DFT results

According to r²SCAN, PdPtNi2GeSi in P4mm (-0.8% uniaxial strain along [110]) (remark: without LO-TO splitting) has a highest zone-center phonon of 415 cm-1.